First-principles data

- WAl5 (space group P6322, no. 182): DFT (LDA) density of states N(E) averaged over approximately EF ± 0.4 eV 0.192 states/eV per atom
- Cu3AlTe4 (space group I-42m, no. 121): hybrid DFT (HSE06) density of states N(E) averaged over approximately EF ± 0.4 eV 0.494 states/eV per atom
- MgLaCoAl2 (space group P4/mmm, no. 123), neutral aluminum-on-lanthanum antisite, calculated in a cell of 30 atoms: DFT (PBEsol) density of states N(E) averaged over approximately EF ± 0.4 eV 0.502 states/eV per atom
- HfPd9Bi2 (space group P4/mmm), neutral Bi-on-Pd antisite (site 1 of 4), 24-atom cell: DFT (PBEsol) density of states N(E) averaged over approximately EF ± 0.4 eV 0.698 states/eV per atom